monoclinic Ni3Ag2In intermetallic (C2) / SCAN / DOS near E_F (about ±0.2 eV): 0.811 states/eV per atom
rhombohedral TiMo3 intermetallic (R-3m), +3% equibiaxial strain in (11-20) / GGA-PBEsol / computed VBM–CBM gap: 0.00 eV
tetragonal W3MoCu2Al10 intermetallic (P4/mmm), +1% equibiaxial strain in (001) / HSE06 hybrid DFT / computed VBM–CBM gap: 0.00 eV
hexagonal iron silicide Fe5Si (P-62m), (0001) plane strained biaxially by +1%, remaining dimensions unchanged / r2SCAN meta-GGA / DOS near E_F (about ±0.2 eV): 0.758 states/eV per atom / spin polarization around the Fermi energy: -58.63 % / largest local magnetic moment (spin contribution): 2.719 μ_B
orthorhombic cesium uranium copper selenide CsUCuSe3 (Cmcm), +1% equibiaxial strain in (100) / HSE06 hybrid DFT / magnetic moment per atom: 0.33 μ_B/atom
rhombohedral Ge3AsO4F3 (R3) / rev-vdW-DF2 / E_f: -1.65 eV per atom
orthorhombic vanadium molybdenum silicide VMoSi (Pnma), at the lattice parameters of HfMoSi / WC / DOS near E_F (about ±0.4 eV): 0.963 states/eV per atom
trigonal Zr5SSe9 (P3m1), -2% equibiaxial strain in (0001) / HSE06+D3 / mean atomic volume: 24.8 Å³/atom